Simulation summary

dissociation of adsorbed MoOCl₄ into adsorbed MoCl₄ and O on H-precovered Mo(110) (10.7 H atoms per nm²), slab area 1.12 × 10⁻¹⁴ cm² per cell by optB88-vdW//rev-vdW-DF2 (remark: the same calculation in rev-vdW-DF2 missed its lab check on clean surfaces' barriers; the layer rearranges into a higher form than its reference, and a lower one may exist; no saddle, as the path falls straight to the products) → energy of the highest point on the proposed path relative to the gas-phase reactant -4.19 eV
elementary step Al(CH₃)₂Br* + * → Al(CH₃)₂* + Br* on W(110) by optB88-vdW//rev-vdW-DF2 (remark: the same calculation in rev-vdW-DF2 missed its lab check; no saddle was found on the path; a reactant or product has no intact minimum) → energy of the highest point on the proposed path relative to the gas-phase reactant -2.35 eV
Al(C₂H₅)₃(ads) → Al(C₂H₅)₂(ads) + C₂H₅(ads) on Al₃Ti(110) with Al termination by RPBE//rev-vdW-DF2 (remark: it probably has a faster way to split; no saddle, as the path falls straight to the products; a reactant or product has no intact minimum; further bonds break past the saddle) → energy of the highest point on the proposed path relative to the gas-phase reactant 0.16 eV
dissociation of adsorbed SiH₄ into adsorbed SiH₃ and H on Cl-precovered Rh(111) (4.0 Cl atoms per nm²), slab area 1.01 × 10⁻¹⁴ cm² per cell by rev-vdW-DF2 (remark: this method missed its lab check on clean surfaces' barriers; any barrier to entering the layer is left out; no saddle was found on the path; further bonds break past the saddle) → energy of the highest point on the proposed path relative to the gas-phase reactant -0.41 eV
O₃* → O₂* + O* on ethylbenzene-precovered Ru(0001) (1.3 molecules/nm²), 1.59 nm² cell, PhEt: ethylbenzene by rev-vdW-DF2 (remark: this method missed its lab check on clean surfaces' barriers; no saddle, as the path falls straight to the products; a reactant or product has no intact minimum) → energy of the highest point on the proposed path relative to the gas-phase reactant -3.52 eV
elementary step O₃* + * → O₂* + O* on Ir(211) by RPBE//rev-vdW-DF2 (remark: it probably has a faster way to split; no saddle, as the path falls straight to the products) → energy of the highest point on the proposed path relative to the gas-phase reactant -2.92 eV
bond scission in adsorbed SiBr₃Cl yielding SiBr₂Cl* + Br* on the Si/Ti-terminated (131) plane of the C54 polymorph of TiSi₂ (Miller indices for a < b < c) by RPBE//rev-vdW-DF2 (remark: it probably has a faster way to split; no saddle, as the path falls straight to the products; a reactant or product has no intact minimum) → energy of the highest point on the proposed path relative to the gas-phase reactant -0.06 eV
AlI₃* -> AlI₂* + I* on γ-TiAl(110) with Al termination by rev-vdW-DF2 (remark: this method missed its lab check; it probably has a faster way to split; no saddle was found on the path; a reactant or product has no intact minimum) → energy of the highest point on the proposed path relative to the gas-phase reactant -2.30 eV
Al(C₂H₅)₃* → Al(C₂H₅)₂* + C₂H₅* on the Al/Ni-terminated NiAl(110) surface with 12.8 preadsorbed Al atoms/nm², slab area 0.94 × 10⁻¹⁴ cm² per cell by RPBE//rev-vdW-DF2 (remark: no saddle, as the path falls straight to the products) → energy of the highest point on the proposed path relative to the gas-phase reactant -0.22 eV
surface reaction AlI₃(a) → AlI₂(a) + I(a) on the Al termination of θ-CuAl₂(001) in the presence of preadsorbed Cu (21.9 atoms per nm²), slab area 1.46 × 10⁻¹⁴ cm² per cell by RPBE//rev-vdW-DF2 (remark: the layer has a lower arrangement that the search missed; the surface itself rearranges; the layer rearranges into a lower form than its reference; the layer is metastable; no saddle was found on the path; a reactant or product has no intact minimum; further bonds break past the saddle) → energy of the highest point on the proposed path relative to the gas-phase reactant -0.68 eV
the reaction SiH2Cl2* → SiHCl2* + H* on Ni(111) by rev-vdW-DF2 (remark: this method missed its lab check; it probably has a faster way to split; no saddle, as the path falls straight to the products; a reactant or product has no intact minimum) → energy of the highest point on the proposed path relative to the gas-phase reactant -1.67 eV
O₂(a) → 2 O(a) on WSi₂(112) (tetragonal, Si termination) by optB88-vdW//rev-vdW-DF2 (remark: the same calculation in rev-vdW-DF2 missed its lab check; it probably has a faster way to split; no saddle, as the path falls straight to the products; a reactant or product has no intact minimum) → energy of the highest point on the proposed path relative to the gas-phase reactant -3.03 eV
Co(CO)₃(NO)* → Co(CO)₂(NO)* + CO* on Co(0001) by optB88-vdW//rev-vdW-DF2 (remark: the same calculation in rev-vdW-DF2 missed its lab check; it probably has a faster way to split; no saddle, as the path falls straight to the products) → energy of the highest point on the proposed path relative to the gas-phase reactant -2.53 eV